First-principles data

monoclinic hafnia, lutetium replacing hafnium neighboring sulfur replacing oxygen by hybrid DFT (HSE06) (remark: the host may rearrange around Lu_Hf–S_O(+5); Lu_Hf–S_O(+5) may not be converged; a level of Lu_Hf–S_O may be missing) => total magnetic moment in charge state +5 0 μ_B